Calculated properties

DFT-r2SCAN run on La₃RhAl₃Ge₂ [P31m], point defect V_La×, 27-atom cell finished: mean outward shift of the defect site's first shell of neighbours = -0.044 Å, largest shift of a host atom = 0.112 Å
DFT-r2SCAN run on ZrPdIn5 [P4/mmm], neutral Pd vacancy, 28-atom cell finished: mean outward shift of the defect site's first shell of neighbours = -0.120 Å, largest shift of a host atom = 0.120 Å
DFT-r2SCAN run on Ta3Pd2 [I4/mmm], neutral Ta vacancy (next to 2 Pd and 12 Ta), 25-atom cell finished: mean outward shift of the defect site's first shell of neighbours = -0.034 Å, largest shift of a host atom = 0.084 Å
DFT-r2SCAN run on orthorhombic TiNiSi [Pnma], neutral Si-on-Ni antisite, 24-atom cell finished: mean outward shift of the defect site's first shell of neighbours = 0.016 Å, largest shift of a host atom = 0.177 Å
DFT-r2SCAN run on CaAgBi [Cmc2₁], point defect V_Ca×, 24-atom cell finished: mean outward shift of the defect site's first shell of neighbours = -0.040 Å, largest shift of a host atom = 0.139 Å
DFT-r2SCAN run on AuAsO₃ [C2/m], point defect Au_As×, 30-atom cell finished: mean outward shift of the defect site's first shell of neighbours = 0.164 Å, largest shift of a host atom = 0.195 Å
DFT-r2SCAN run on Pb₂STe [P1̄], point defect V_Pb× (next to 3 S and 3 Te), 32-atom cell finished: mean outward shift of the defect site's first shell of neighbours = 0.076 Å, largest shift of a host atom = 0.326 Å
DFT-r2SCAN run on K4Ag2SbBi [Amm2], neutral Bi vacancy, 32-atom cell finished: mean outward shift of the defect site's first shell of neighbours = -0.088 Å, largest shift of a host atom = 0.273 Å
DFT-r2SCAN run on TiRuGe [Pnma], point defect Ru_Ti×, 24-atom cell finished: mean outward shift of the defect site's first shell of neighbours = -0.035 Å, largest shift of a host atom = 0.336 Å
DFT-r2SCAN run on La2Ir3PdSi4 [P-4m2], neutral La vacancy, 30-atom cell finished: mean outward shift of the defect site's first shell of neighbours = -0.037 Å, largest shift of a host atom = 0.105 Å
DFT-r2SCAN run on Cs2SrCdCl6 [Fm-3m], neutral Cd-on-Sr antisite, 40-atom cell finished: mean outward shift of the defect site's first shell of neighbours = -0.150 Å, largest shift of a host atom = 0.150 Å
DFT-r2SCAN run on Ni₂B [Fm3̄m], point defect V_Ni×, 24-atom cell finished: mean outward shift of the defect site's first shell of neighbours = 0.083 Å, largest shift of a host atom = 0.138 Å
DFT-HSE06 run on Pb₄Sn₃S₄Se₃ [Cm], point defect V_Se× (site 2 of 3), 42-atom cell finished: mean outward shift of the defect site's first shell of neighbours = -0.177 Å, largest shift of a host atom = 0.458 Å
DFT-r2SCAN run on WMo₉Ge₄Si₂ [P1], point defect W_Mo× (site 2 of 8), 32-atom cell finished: mean outward shift of the defect site's first shell of neighbours = 0.000 Å, largest shift of a host atom = 0.015 Å
DFT-r2SCAN run on In₆GaP₄As₃ [Cm], point defect V_As× (next to 1 Ga and 3 In), 42-atom cell finished: mean outward shift of the defect site's first shell of neighbours = -0.241 Å, largest shift of a host atom = 0.445 Å
DFT-r2SCAN run on AgCuTl₂Cl₆ [I4/mmm], point defect V_Cl× (site 2 of 2), 30-atom cell finished: mean outward shift of the defect site's first shell of neighbours = -0.019 Å, largest shift of a host atom = 0.549 Å